First-principles data

RPBE ΔSCF on r²SCAN+rVV10 geometries predicts that a surface Rh atom (bonded to 9 Rh, and to W of the adsorbate; 0.2 Å above the adsorbate-free surface's top heavy atom) beside intact adsorbed WCl6 on bare Rh(111) (coverage 1.01 per nm²) (remark: its lab check passed, but had no case like this; at best metastable, as a reacted form is lower) has a core-level Rh 3d5/2 binding energy (from the Fermi level, calibrated to one measured line) of 306.88 eV and a core-level Rh 3d5/2 binding-energy shift (relative to the substrate's own line) of -0.34 eV.